clean Ir(111) surface, Cl atom (bonded to 3 Ir of the surface) of reacted ClF3 (split into Cl (on Ir) and 3 × F (on Ir)), coverage 0.98 per nm² / r2SCAN+rVV10 (remark: other products may be lower) / r(Cl_ads–Ir_surf): 2.45 Å / z − z(top heavy atom of the adsorbate-free surface): 1.8 Å